First-principles data

crystal  case  theory  remark  isotropic ¹⁷O hyperfine constant A_iso [MHz]  ¹⁷O dipolar hyperfine coupling T (A∥ = a_iso + 2T) [MHz]
m-hafnia  niobium dopant on a hafnium site next to a magnesium dopant on a hafnium site (Nb_Hf–Mg_Hf), charge 0, spin 1/2, about C1 symmetry, nucleus: O with 3 Hf at 2.05 to 2.19 Å, 2.63 Å from the atom with the most spin  r2SCAN on HSE06 geometries  this charge is never the stable one; in a test radical the isotropic part was over 25% off the all-electron value  -18.7  -13.8